Computed values

[r2SCAN] tetragonal In₂ZnPd₃ (P4/mmm, No. 123): absorption of a small sphere in water (400 to 700 nm) = 33 μm²/μm³, absorption of a small sphere in water (700 to 1350 nm) = 1.9 μm²/μm³
[r2SCAN] CaCu4As3 (P4/mmm): absorption of a small sphere in water (400 to 700 nm) = 13 μm²/μm³, absorption of a small sphere in water (700 to 1350 nm) = 10 μm²/μm³
[r2SCAN] tetragonal PdNi₂ (I4/mmm, No. 139): absorption of a small sphere in water (400 to 700 nm) = 16 μm²/μm³, absorption of a small sphere in water (700 to 1350 nm) = 2.8 μm²/μm³
[r2SCAN] orthorhombic In₃AgCu₂Y₂Ca (Amm2, No. 38): absorption of a small sphere in water (400 to 700 nm) = 17 μm²/μm³, absorption of a small sphere in water (700 to 1350 nm) = 5.0 μm²/μm³
[r2SCAN] orthorhombic In₉Au₂Sr₃ (Immm, No. 71): absorption of a small sphere in water (400 to 700 nm) = 13 μm²/μm³, absorption of a small sphere in water (700 to 1350 nm) = 3.9 μm²/μm³
[r2SCAN] monoclinic Al₂Zn₃Ba₂ (C2/m, No. 12): absorption of a small sphere in water (400 to 700 nm) = 19 μm²/μm³, absorption of a small sphere in water (700 to 1350 nm) = 5.6 μm²/μm³
[r2SCAN] tetragonal Ir₄ZrCaSi₄ (P4/mmm, No. 123): absorption of a small sphere in water (400 to 700 nm) = 16 μm²/μm³, absorption of a small sphere in water (700 to 1350 nm) = 5.7 μm²/μm³
[r2SCAN] cubic Mn₂₃Th₆ (Fm3̄m, No. 225): absorption of a small sphere in water (400 to 700 nm) = 17 μm²/μm³, absorption of a small sphere in water (700 to 1350 nm) = 3.9 μm²/μm³
[r2SCAN] orthorhombic Al₆MgSc₅ (Immm, No. 71): absorption of a small sphere in water (400 to 700 nm) = 13 μm²/μm³, absorption of a small sphere in water (700 to 1350 nm) = 3.7 μm²/μm³
[r2SCAN] Pu5Ir3 (I4/mcm): absorption of a small sphere in water (400 to 700 nm) = 12 μm²/μm³, absorption of a small sphere in water (700 to 1350 nm) = 3.6 μm²/μm³
[r2SCAN] Pd2Bi (I4/mmm): absorption of a small sphere in water (400 to 700 nm) = 16 μm²/μm³, absorption of a small sphere in water (700 to 1350 nm) = 6.1 μm²/μm³
[r2SCAN] tetragonal GaZn₂Cr (P4/mmm, No. 123): absorption of a small sphere in water (400 to 700 nm) = 9.7 μm²/μm³, absorption of a small sphere in water (700 to 1350 nm) = 4.4 μm²/μm³